With r²SCAN+U, we obtain for BiCoSnO₅ in C2/c, #15 a Weiss constant θ of -48 K.
Calculations on SrAuAl₄Ge₂ in R3̄m, #166 with r²SCAN yield an abs(CQ) for Ge of 12.9 MHz and a highest NQR transition frequency for Ge of 2.16 MHz.